r2SCAN+rVV10 run on initially bare Si(111), with adatoms and rest atoms (2×2), after adsorbing 7.8 HCl per nm², 1.53 nm² cell (remark: a rebuilt layer, which a real surface needn't reach; this method missed its lab check on level shifts) finished: energy of the highest occupied electronic state in the slab's upper half, with the vacuum level at zero = -5.84 eV, CBM of the slab's upper half vs. vacuum = -4.48 eV
r2SCAN run on near-interface O interstitial in SiO₂/Si(001), 0.4 Å from interface 1 into the Si, q = +2: bonded to 2 Si, q = -2: bonded to 2 Si (remark: one site in one model; one charge is only metastable; includes a wider rearrangement of the stack; the defect moves or rebonds away from this site; its depth differs with its charge; the same calculation in HSE06 missed its lab check) finished: +2/+1 CTL with respect to the VBM of Si = -0.33 eV, +2/0 CTL with respect to the VBM of Si = -1.51 eV, +1/0 CTL with respect to the VBM of Si = -2.70 eV
r2SCAN+rVV10 run on (3,3-dimethyl-1-butyne)dicobalt hexacarbonyl on the bare Ti(0001) surface, undissociated, 0.84 molecules/nm² (remark: partly dissociated, with a bond stretched by over 18%; may include a change of the slab's magnetic state; the slab's magnetism is unchecked; the slab's magnetism is probably much exaggerated; at best metastable, as a reacted form is lower in r2SCAN+rVV10) finished: E_def(surface) = 1.41 eV, distortion energy of the adsorbate, E_dist,ads = 14.92 eV, interaction energy (E_int) of the distorted fragments, adsorbate and surface = -30.13 eV, nonlocal vdW term of the adsorption energy = -1.34 eV
RPBE//rev-vdW-DF2 run on surface reaction TaNBr₄(ads) → TaBr₄(ads) + N(ads) on ε-TaN(101̄1) with N termination (remark: this method puts whole depositions too far uphill) finished: ΔE of reaction with adsorbates at infinite separation = 0.32 eV
HSE06 on r2SCAN+rVV10 geometries run on wurtzite Zn₀.₆₇Mg₀.₃₃O containing 16.7 at.% calcium relative to total cations, stress-free, one Zn₂₄Mg₁₆Ca₈O₄₈ SQS, homogeneous ferroelectric reversal along the path through the layered-hexagonal nonpolar reference finished: calculated E_g (at the transition state) = 3.57 eV
r2SCAN ΔSCF on r2SCAN+rVV10 geometries run on zinc-blende ZnS(110), with one H2S for each top Zn, a third of them split into SH and H, C atom (in C5H16NSi, which has no bond to the surface; bonded to 3 H and N; one of 2 alike) of reacted SiMe3(NMe2) (turned into C5H16NSi (with H from the slab, with no bond to the surface)), coverage 0.82 per nm² (remark: not checked against measurements; the surface is metastable, as it has a lower form; other products may be lower) finished: C 1s core-level shift relative to C bonded to 3 H and one N in gas-phase SiMe3(NMe2) = 0.56 eV, initial-state C 1s binding-energy shift vs. C bound to 3 H and N in gas-phase (dimethylamino)trimethylsilane (DMATMS) = 1.87 eV, electronic relaxation component of the C 1s core-electron binding energy (CEBE) shift from C coordinated by 3 H and one N in gas-phase N,N-dimethyltrimethylsilylamine = -1.31 eV
r2SCAN + Landauer transport run on W_Ni substitutional defect at the (011) twin boundary of MnP-type NiSi, 3.01 solutes per nm² of boundary (remark: this method missed its lab check on pure metals' clean boundaries; may not be converged) finished: solute contribution to the specific grain boundary resistance = 0.43 fΩ m², specific resistance (resistance × area) = 2.26 fΩ m², mean probability of electron backscattering at the interface = 56.1 %, Landauer conductance per unit cross-sectional area = 0.2476 ×10¹⁵ S/m²
r2SCAN+rVV10 run on isolated Cr adatom at a close-packed step edge of Ir(100) finished: relative energy of the lower-edge step site (terrace = 0) = -0.392 eV
RPBE//rev-vdW-DF2 run on atomic H on Si-precovered Ru(101̄5) (17.7 Si/nm²), surface cell area 1.35 nm² (remark: the same calculation in rev-vdW-DF2 missed its lab check on clean surfaces; the surface itself rearranges; the layer rearranges into a lower form than its reference; the layer is metastable) finished: formation energy referenced to gas-phase H₂ = -0.67 eV, change in adsorbate binding energy from the clean surface (positive = weakened, negative = strengthened) = -0.15 eV
r2SCAN+rVV10 run on amorphous InGaZnO₄ with 6.9 OH/nm², band of the C-C stretch of CH3 bonded to C (one mode per cell) at the reacting site after the step O-H* + ZnEt2 → O-ZnEt* + C2H6, cell area 1.2 nm² (remark: such values missed their lab check in r2SCAN+rVV10; one small patch, and a learned potential made the glass; noisy force constants; the product may have lower forms) finished: harmonic vibrational wavenumber ν̃ = 1016 1/cm, harmonic wavenumber with deuterium substituted for hydrogen = 887 1/cm
RPBE//rev-vdW-DF2 run on reaction Ni(CH2CHCH2)2(g) → Ni(s) + 4/3 CH3CHCH2(g) + C2H2(g) (remark: this method missed its lab check, putting depositions too far uphill) finished: E_elec(products) − E_elec(reactants) = 0.83 eV, Gibbs free energy change at 200 °C for gaseous reactants and products each at 1 bar = -0.33 eV, Gibbs free energy change at 300 °C for gaseous reactants and products each at 1 bar = -0.56 eV, Gibbs free energy change at 400 °C for gaseous reactants and products each at 1 bar = -0.78 eV
PBEsol on HSE06 geometries run on alpha-Al2O3 (R-3c), Tc on Al's site, charge 0, spin 1, about C1 symmetry, nucleus: Al with 6 O at 1.85 to 1.96 Å, 2.84 Å from the atom with the most spin (remark: the isotropic part lacks core polarization) finished: ²⁷Al isotropic hyperfine coupling constant = 7.84 MHz, ²⁷Al anisotropic hyperfine constant b (A∥ = a + 2b) = 0.82 MHz